Calculated properties

Mo3Sb7 in Im-3m / MS2 / spin magnetic moment of Mo 0.00 μB